Formula & Symmetry & Method & Result \\
\hline
orthorhombic Al$_{3}$Ta$_{2}$Ti$_{3}$ & No. 71 & r2SCAN meta-GGA & elastic stiffness constant C$_{11}$ 171 GPa; elastic stiffness constant C$_{12}$ 147 GPa; elastic stiffness constant C$_{13}$ 97.9 GPa; elastic stiffness constant C$_{22}$ 166 GPa; elastic stiffness constant C$_{23}$ 111 GPa; elastic stiffness constant C$_{33}$ 198 GPa \\
rhombohedral FeMn$_{3}$Ti$_{2}$ & No. 166 & r2SCAN meta-GGA & elastic stiffness constant C$_{11}$ 243 GPa; elastic stiffness constant C$_{12}$ 81.4 GPa; elastic stiffness constant C$_{13}$ 90.6 GPa; elastic stiffness constant C$_{33}$ 296 GPa; elastic stiffness constant C$_{44}$ 96.7 GPa; elastic stiffness constant C$_{14}$ 10.8 GPa \\
monoclinic C$_{6}$H$_{6}$N$_{2}$O$_{4}$S & No. 4 & r²SCAN+rVV10 & elastic stiffness constant C$_{44}$ 5.1 GPa; elastic stiffness constant C$_{55}$ 14.3 GPa; elastic stiffness constant C$_{66}$ 7.2 GPa; elastic stiffness constant C$_{15}$ 2.4 GPa; elastic stiffness constant C$_{25}$ 0.5 GPa; elastic stiffness constant C$_{35}$ 6.5 GPa \\
C2H10Ce2F10N2 & C2/c & r²SCAN+rVV10 & elastic stiffness constant C$_{46}$ 5.6 GPa \\
monoclinic IrNi$_{3}$B$_{2}$ & No. 12 & r2SCAN meta-GGA & elastic stiffness constant C$_{11}$ 369 GPa; elastic stiffness constant C$_{12}$ 230 GPa; elastic stiffness constant C$_{13}$ 153 GPa; elastic stiffness constant C$_{22}$ 241 GPa; elastic stiffness constant C$_{23}$ 204 GPa; elastic stiffness constant C$_{33}$ 422 GPa \\
monoclinic Hf$_{2}$MgS$_{4}$ & No. 12 & r2SCAN meta-GGA & elastic stiffness constant C$_{44}$ 57.4 GPa; elastic stiffness constant C$_{55}$ 52.5 GPa; elastic stiffness constant C$_{66}$ 32.1 GPa; elastic stiffness constant C$_{15}$ -3.4 GPa; elastic stiffness constant C$_{25}$ 2.4 GPa; elastic stiffness constant C$_{35}$ -6.8 GPa \\
cubic Ca$_{6}$Ge$_{2}$NF & No. 225 & r2SCAN meta-GGA & elastic stiffness constant C$_{11}$ 119 GPa; elastic stiffness constant C$_{12}$ 21.2 GPa; elastic stiffness constant C$_{44}$ 45.0 GPa \\
Ti3FeRu2 & P4/mmm & r2SCAN meta-GGA & elastic stiffness constant C$_{11}$ 406 GPa; elastic stiffness constant C$_{12}$ 95.0 GPa; elastic stiffness constant C$_{13}$ 98.0 GPa; elastic stiffness constant C$_{33}$ 411 GPa; elastic stiffness constant C$_{44}$ 82.8 GPa; elastic stiffness constant C$_{66}$ 88.3 GPa \\
monoclinic Ta$_{3}$HfLaO$_{11}$ & No. 5 & r2SCAN meta-GGA & elastic stiffness constant C$_{11}$ 217 GPa; elastic stiffness constant C$_{12}$ 158 GPa; elastic stiffness constant C$_{13}$ 117 GPa; elastic stiffness constant C$_{22}$ 240 GPa; elastic stiffness constant C$_{23}$ 116 GPa; elastic stiffness constant C$_{33}$ 382 GPa \\
orthorhombic ZnFe$_{2}$ & No. 63 & r2SCAN meta-GGA & elastic stiffness constant C$_{11}$ 255 GPa; elastic stiffness constant C$_{12}$ 136 GPa; elastic stiffness constant C$_{13}$ 56.1 GPa; elastic stiffness constant C$_{22}$ 157 GPa; elastic stiffness constant C$_{23}$ 141 GPa; elastic stiffness constant C$_{33}$ 273 GPa \\
Hf2Co5GaB2 & P4/mbm & r2SCAN meta-GGA & elastic stiffness constant C$_{11}$ 342 GPa; elastic stiffness constant C$_{12}$ 96.3 GPa; elastic stiffness constant C$_{13}$ 183 GPa; elastic stiffness constant C$_{33}$ 357 GPa; elastic stiffness constant C$_{44}$ 140 GPa; elastic stiffness constant C$_{66}$ 127 GPa \\
triclinic Cu$_{2}$MgP$_{2}$O$_{8}$ & No. 1 & r2SCAN meta-GGA & elastic stiffness constant C$_{45}$ -7.6 GPa; elastic stiffness constant C$_{46}$ 5.0 GPa; elastic stiffness constant C$_{56}$ -7.0 GPa \\